{"compound": "nickel interstitial in hydrogenated SiCN glass, 39 at.% hydrogen", "system": "charge +2, mean over cells' lowest sites", "method": "DFT (r2SCAN)", "remark": "the glass is a bond-switching model", "QB(Ni) [e]": 0.85, "total spin moment of the cell [μB]": 1}
{"compound": "thermal ALD of rhodium on (211)-oriented rhodium by sequential exposure to Rh(C2H4)2(acetylacetonate) and NH3", "system": "doses: 10 Pa for 2 s then 100 Pa for 10 s, with 5 s purges, acac: acetylacetonate", "method": "a mean-field microkinetic model on rev-vdW-DF2 (worse than guessing on published processes)", "remark": "this model missed its lab check; every site acts as a step edge in the model; the model has no sink for the precursor's carbon, so any that stays limits growth; saturation is unsure, as dense layers rebuild the surface; self-limited growth, with solid C favoured", "net Rh deposition per ALD cycle at 300 °C [atoms/nm²]": 0.60}
{"compound": "gas-phase dissociative ionization e⁻ + Zn(OMe)2 → Zn(OMe)⁺ + OCH3 + 2 e⁻", "method": "PBE0-D3(BJ)//ωB97X-D3(BJ)", "remark": "not checked against measurements", "0 K thermochemical threshold energy [eV]": 11.72}
{"compound": "AlOs", "space_group": "#221", "system": "hop of a host Al atom into an adjacent Al vacancy, 3 Å jump with fractional vector 1, 0, 0", "method": "RPBE + a wind-force scattering model", "remark": "the same calculation in r2SCAN missed its lab check; its sign is often wrong in transition metals", "electron-wind coefficient K = Z*_wind ρ for current along the jump (negative for a push along the electron flow) [uOhm cm]": 93}
{"compound": "N on O's site in amorphous In-Ga oxide (In:Ga = 1:2)", "system": "at an O site originally bonded to Ga at 1.90 Å, Ga at 1.90 Å, Ga at 1.97 Å, In at 2.54 Å, Fermi level at the conduction band minimum, against ½N2 and ½O2", "method": "HSE06 (relaxed in HSE06)", "remark": "a learned potential made the glass; not checked against measurements, and a related check on crystals missed; one site in one model", "formation energy in charge state +1 [eV]": 5.88, "formation energy in charge state 0 [eV]": 4.82, "formation energy in charge state -1 [eV]": 2.89}
{"compound": "OH(ads) → H(ads) + O(ads) on Mo(110) with 10.7 O atoms per nm² preadsorbed", "system": "1.12 nm² cell", "method": "RPBE//rev-vdW-DF2", "remark": "the layer has a lower arrangement that the search missed", "activation energy (Ea) relative to the adsorbed reactant state [eV]": 1.15, "transition-state destabilisation relative to the clean surface, both energies referenced to the gas (positive = less stable) [eV]": 0.73}
{"compound": "WF6 adsorbed on hydroxylated β-Ga2O3(010), with 5.8 terminal OH and 5.8 bridging OH per nm²", "system": "coverage 0.73 per nm², intact", "method": "rev-vdW-DF2//r2SCAN+rVV10", "remark": "not checked against measurements; at best metastable, as a reacted form is lower in r2SCAN+rVV10; a bond of the surface opens", "ΔE_ads (negative means binding) [eV]": -0.71}
{"compound": "a free-standing (-111) film of 6 cation layers cut from monoclinic (P21/c) HfO2", "system": "bare, doped with 1 Y for Hf and 1 interstitial H per 44 Å² cell, dopants in the second cation layer", "method": "r2SCAN+rVV10", "remark": "not checked against measurements", "average effective coordination number of Y": 6.8, "mean Y–ligand bond length [Å]": 2.247, "average Bader effective charge of Y [e]": 2.24, "shortest yttrium–hydrogen distance [Å]": 2.69, "average change in the vectors between bonded atoms far from any dopant [Å]": 0.01}